First-principles data

SevenNet-l3i5 (machine-learned potential) run on rocksalt InN [Fm3̄m], neutral point defect Nᵢ, supercell size: 32 atoms, chemical potential limit: N-rich finished: defect formation enthalpy ΔH_f = 1.7 eV
LDA run on In6PAs5 [P3m1], neutral In vacancy (site 1 of 6), 36-atom cell, from the pure elements finished: defect formation enthalpy ΔH_f = 3.9 eV
PBEsol run on monoclinic GeSi₂N₄ [P2₁/m], neutral point defect V_{N} (site 2 of 4), 28 atoms per supercell, pure elements as reference (remark: doubtful) finished: defect formation enthalpy ΔH_f = 5.1 eV
PBE+D3(BJ) run on Ga4AsN3 [P-43m], neutral As vacancy, 32-atom cell, from the pure elements (remark: doubtful: it includes the strain energy of another functional's geometry) finished: defect formation enthalpy ΔH_f = 0.6 eV
r2SCAN run on trigonal ordered Cd₀.₅Hg₀.₅Te [P3m1], neutral point defect Te_{Cd}, 36 atoms per supercell, pure elements as reference finished: defect formation enthalpy ΔH_f = 2.4 eV
PBEsol run on ZrTaSe2Te2 [P2/m], neutral Zr vacancy, 24-atom cell, from the pure elements finished: defect formation enthalpy ΔH_f = 3.9 eV
PET-MAD-S 1.6 (machine-learned potential) run on CaRuN2 [R3m], neutral N vacancy (4-fold site), 28-atom cell, from the pure elements finished: defect formation enthalpy ΔH_f = 0.4 eV
BLYP run on orthorhombic KNbO₃, neutral point defect V_{K}, 30 atoms per supercell, pure elements as reference (remark: doubtful: it includes the strain energy of another functional's geometry) finished: defect formation enthalpy ΔH_f = 4.0 eV
rev-vdW-DF2 run on hexagonal NbWSe₄ [P6̄m2], neutral point defect V_{Se} (next to 3 Nb), 24 atoms per supercell, pure elements as reference finished: defect formation enthalpy ΔH_f = 2.4 eV
WC run on trigonal ordered W₀.₅Mo₀.₅SeTe [P3m1], neutral point defect Se_{W} (next to 6 Se), 48 atoms per supercell, pure elements as reference (remark: doubtful: it includes the strain energy of another functional's geometry) finished: defect formation enthalpy ΔH_f = 4.0 eV
r2SCAN+D3(BJ) run on tetragonal ordered AlP₀.₈As₀.₂ [I4̄], neutral point defect Al_{As}, 40 atoms per supercell, pure elements as reference (remark: doubtful: it includes the strain energy of another functional's geometry) finished: defect formation enthalpy ΔH_f = 4.4 eV
MACE-MPA-0 (machine-learned potential) run on InAlN2 [P3m1], neutral N vacancy (site 1 of 8), 48-atom cell, from the pure elements finished: defect formation enthalpy ΔH_f = 4.5 eV
LAK run on hexagonal NaSnP [P6₃mc], neutral point defect V_{Na}, 24 atoms per supercell, pure elements as reference (remark: doubtful: it includes the strain energy of another functional's geometry) finished: defect formation enthalpy ΔH_f = 1.6 eV
r2SCAN run on GeSi4 [Cm], neutral Si vacancy (site 4 of 8), 30-atom cell, Ge-rich (remark: doubtful: it includes the strain energy of another functional's geometry) finished: defect formation enthalpy ΔH_f = 3.3 eV
TPSS run on ScInGaN3 [Imm2], neutral Sc vacancy, under -2.4% of biaxial strain in the (001) plane ({001} on the underlying tetragonal axes), 30-atom cell, from the pure elements (remark: doubtful: it includes the strain energy of another functional's geometry) finished: defect formation enthalpy ΔH_f = 9.0 eV
PET-OMat-S+D3(BJ) (machine-learned potential) run on triclinic Sb₆SeTe₈ [P1], neutral point defect V_{Sb} (site 1 of 6), 30 atoms per supercell, pure elements as reference finished: defect formation enthalpy ΔH_f = 1.3 eV
PBE+D3(BJ) run on trigonal ordered Ta₀.₅Nb₀.₅S₁.₅Se₀.₅ [P3m1], neutral point defect V_{Ta}, 24 atoms per supercell, pure elements as reference finished: defect formation enthalpy ΔH_f = 4.2 eV
PBE+D3 run on hexagonal CaFCl [P6₃/mmc], neutral point defect Hᵢ, 24 atoms per supercell, pure elements as reference finished: defect formation enthalpy ΔH_f = 2.4 eV
optB88-vdW run on rhombohedral SnPbSSe [R3m], neutral point defect Pb_{S}, 28 atoms per supercell, pure elements as reference (remark: doubtful: it includes the strain energy of another functional's geometry) finished: defect formation enthalpy ΔH_f = 3.1 eV
PBE run on layered alpha-LiAlO₂, neutral point defect V_{Li}, 28 atoms per supercell, pure elements as reference (remark: doubtful: it includes the strain energy of another functional's geometry) finished: defect formation enthalpy ΔH_f = 5.0 eV
PBEsol run on trigonal TiOsP [P31m], neutral point defect V_{Os}, 27 atoms per supercell, pure elements as reference finished: defect formation enthalpy ΔH_f = 0.8 eV
PBE run on L10 PtPd [P4/mmm], neutral Pd vacancy, under -0.75% of biaxial strain in the (001) plane, 32-atom cell, Pt-rich finished: defect formation enthalpy ΔH_f = 0.9 eV
PET-OMat-S (machine-learned potential) run on orthorhombic TiMoAl₄ [Amm2], neutral point defect V_{Al} (site 2 of 4), -1% biaxial strain in the (010) plane of the ordered structure, 36-atom supercell, referenced to the pure elements finished: defect formation enthalpy ΔH_f = 1.3 eV
PET-OMAD-S (machine-learned potential) run on hexagonal Al₃V₃N₈ [P6̄], neutral point defect Vac_{N} (next to 3 Al), 28 atoms per supercell, pure elements as reference finished: defect formation enthalpy ΔH_f = 2.2 eV
PET-OMat-S (machine-learned potential) run on rhombohedral Zr₂CSe [R3̄m], neutral point defect Se_{C}, 28 atoms per supercell, pure elements as reference finished: defect formation enthalpy ΔH_f = 1.0 eV
PBE run on tetragonal PtMn [P4/mmm], neutral point defect Pt_{Mn}, supercell size: 32 atoms, chemical potential limit: Pt-rich finished: defect formation enthalpy ΔH_f = -0.4 eV
r2SCAN+rVV10 run on Zn4SSeTe2 [P-42m], neutral S interstitial, 32-atom cell, from the pure elements (remark: doubtful: it includes the strain energy of another functional's geometry) finished: defect formation enthalpy ΔH_f = 0.8 eV
PBEsol run on monoclinic Hf₄AuAgAl₆ [C2/m], neutral point defect Au_{Hf} (next to 2 Ag, 9 Al, 1 Au and 4 Hf), 36 atoms per supercell, pure elements as reference finished: defect formation enthalpy ΔH_f = 0.8 eV
revPBE run on SnGe [F-43m], neutral Sn-on-Ge antisite, 32-atom cell, Sn-rich finished: defect formation enthalpy ΔH_f = 0.1 eV
optB88-vdW run on tetragonal ordered CuIn₀.₅Ga₀.₅Te₂ [I4̄], neutral point defect Inᵢ, 32 atoms per supercell, pure elements as reference (remark: doubtful: it includes the strain energy of another functional's geometry) finished: defect formation enthalpy ΔH_f = 2.0 eV
PBE+D3(BJ) run on monoclinic GaB₄P₅ [Cm], neutral point defect P_{B} (site 4 of 4), 30 atoms per supercell, pure elements as reference (remark: doubtful: it includes the strain energy of another functional's geometry) finished: defect formation enthalpy ΔH_f = 2.9 eV
r2SCAN run on cubic Zr₃Ag [Pm3̄m], neutral point defect V_{Zr} (site 2 of 2), supercell size: 32 atoms, chemical potential limit: Zr-rich finished: defect formation enthalpy ΔH_f = 1.7 eV